| compound | space group | functional | remark | excess enthalpy over a mechanical mixture of C2/m BiSbTe$_{3}$ and C2/m BiSbSe$_{3}$ [meV atom⁻¹] |
|---|---|---|---|---|
| Bi$_{4}$Sb$_{4}$Te$_{5}$Se$_{7}$ | #10 | r²SCAN+D3(BJ) | doubtful: it includes the strain energy of another functional's geometry | -3.823 |
| Bi$_{4}$Sb$_{4}$TeSe$_{11}$ | #6 | r²SCAN+D3(BJ) | doubtful: it includes the strain energy of another functional's geometry | -4.700 |